Simulation summary

rearranged form of bare monoclinic HfO2(001), then modified (O replaced by 2 F: 5.7 per nm²), recoil ejection of HfF from the surface, kick along the outward normal to the group HfF as a whole, which has 3 Hf-O and 3 Hf-F bonds to the surface and whose Hf lies 1.69 Å below the highest atom, 1.06 nm² cell at 0 K; r²SCAN; mean Bader charge of the O bonded to it (before the kick) -1.33 e